With transition-state theory on rev-vdW-DF2//r²SCAN+rVV10, we obtain for the reaction MoO2Cl2 → MoO2Cl* + Cl* at a full inhibitor layer of 2,2,6,6-tetramethyl-3,5-heptanedione (enol) (bound by Hthd → C11H19O2* + ½ H2; 1.7 per nm²) on bare TiN(100) (1.78 nm² cell, gas at 10 Pa) (remark: not checked against measurements; from a constrained structure, not a true saddle; its electronic state is in doubt; the rate leaves out the wait in a deeper state, so may be far too fast; the top may be a constrained point on the way into the layer; with estimated vibrations) a log10 of the rate constant of the reverse reaction in s⁻¹ at 400 °C of -6.1 and a log10 of the reactive sticking probability at 400 °C of -0.2.